{"compound": "tetragonal YCo2B2C", "space_group": "I4/mmm", "method": "r²SCAN", "total magnetic moment per atom [Bohr magnetons per atom]": 0.0}
{"compound": "orthorhombic Ag3CuCl4", "space_group": "Pmn21", "method": "r²SCAN+rVV10", "total magnetic moment per atom [Bohr magnetons per atom]": 0.0}
{"compound": "triclinic Li3Cu2W4O16", "space_group": "P1", "method": "r²SCAN+U", "total magnetic moment per atom [Bohr magnetons per atom]": 0.0}
{"compound": "Sr2FeAl3O8", "space_group": "P21", "method": "r²SCAN", "total magnetic moment per atom [Bohr magnetons per atom]": 0.0}
{"compound": "rhombohedral Sr2Fe3Sb(PO4)6", "space_group": "R3", "method": "r²SCAN+U+rVV10", "total magnetic moment per atom [Bohr magnetons per atom]": 0.1}
{"compound": "rock salt LaP", "space_group": "Fm-3m", "method": "r²SCAN", "total magnetic moment per atom [Bohr magnetons per atom]": 0.0}
{"compound": "perovskite ScCrO3", "method": "r²SCAN+U", "total magnetic moment per atom [Bohr magnetons per atom]": 0.0}
{"compound": "Ce3Sn", "space_group": "Pm-3m", "method": "r²SCAN", "total magnetic moment per atom [Bohr magnetons per atom]": 1.2}
{"compound": "tetragonal ScMn2Pd9", "space_group": "P4/mmm", "method": "r²SCAN", "total magnetic moment per atom [Bohr magnetons per atom]": 0.0}
{"compound": "trigonal Cd2O(OH)2", "space_group": "P-3m1", "method": "r²SCAN+D4", "total magnetic moment per atom [Bohr magnetons per atom]": 0.0}
{"compound": "monoclinic AgZn2BO4", "space_group": "Pc", "method": "r²SCANh", "total magnetic moment per atom [Bohr magnetons per atom]": 0.0}
{"compound": "Cu3Ag2", "space_group": "P4/nmm", "method": "r²SCAN", "total magnetic moment per atom [Bohr magnetons per atom]": 0.0}
{"compound": "orthorhombic MgRu2P", "space_group": "Cmcm", "method": "r²SCAN", "total magnetic moment per atom [Bohr magnetons per atom]": 0.0}
{"compound": "monoclinic SiC4N4H10", "space_group": "P21", "method": "r²SCAN", "total magnetic moment per atom [Bohr magnetons per atom]": 0.0}
{"compound": "tetragonal La2Ir4ZnGe3", "space_group": "P-4m2", "method": "r²SCAN", "total magnetic moment per atom [Bohr magnetons per atom]": 0.0}
{"compound": "orthorhombic Cu2HgSiSeS3", "space_group": "Pmn21", "method": "HSE", "total magnetic moment per atom [Bohr magnetons per atom]": 0.0}
{"compound": "orthorhombic Th6PtC4", "space_group": "Cmcm", "method": "r²SCAN+rVV10", "total magnetic moment per atom [Bohr magnetons per atom]": 0.0}
{"compound": "orthorhombic Ti3N2", "space_group": "Immm", "method": "r²SCAN", "total magnetic moment per atom [Bohr magnetons per atom]": 0.0}
{"compound": "Sc3TaN4", "space_group": "P63/mmc", "method": "r²SCAN", "total magnetic moment per atom [Bohr magnetons per atom]": 0.0}
{"compound": "SrCa2AlN3", "space_group": "P21/c", "method": "r²SCAN", "total magnetic moment per atom [Bohr magnetons per atom]": 0.0}
{"compound": "monoclinic Sr4Nb25O40", "space_group": "P2/m", "method": "r²SCAN", "total magnetic moment per atom [Bohr magnetons per atom]": 0.0}
{"compound": "tetragonal Cu2AlBS4", "space_group": "I-4", "method": "r²SCAN", "total magnetic moment per atom [Bohr magnetons per atom]": 0.0}
{"compound": "tetragonal PaP2", "space_group": "P4/nmm", "method": "r²SCAN+rVV10", "total magnetic moment per atom [Bohr magnetons per atom]": 0.0}
{"compound": "orthorhombic Mg3CdO4", "space_group": "Cmmm", "method": "HSE", "total magnetic moment per atom [Bohr magnetons per atom]": 0.0}